DFT (r2SCAN) run on La4Ni6Au2SiGe7 [#121], +2% biaxial strain in (001), no Poisson relaxation finished: DOS within ~0.4 eV of E_F = 0.551 states/eV per atom, energy relative to the unstrained structure = 10.86 meV atom⁻¹, mean in-plane normal stress in the tension-positive convention = 4.653 GPa